Crystal & Symmetry & Case & Functional & Remark & Bulk modulus K [GPa] \\
\hline
Mg3In3Si2 & Pm & - & PET-MAD-S 1.6 (machine-learned potential) & - & 35 \\
Al2CTe & R3m & - & SevenNet-l3i5 (machine-learned potential) & - & 66 \\
MoZr2N3 & P-3m1 & - & SevenNet-l3i5 (machine-learned potential) & - & 279 \\
PbVCSn & P3m1 & - & PET-OMat-S (machine-learned potential) & - & 63 \\
ScAu2FeO4 & P-3m1 & - & MACE-MPA-0 (machine-learned potential) & not the ground state & 130 \\
YSc2GaN4 & I4/mmm & - & PBEsol & - & 195 \\
SnPbGe2 & P-4m2 & - & PBE & - & 40 \\
Pd2NCl & P-4m2 & on the lattice of Pt2NCl & PET-OMat-S (machine-learned potential) & - & 94 \\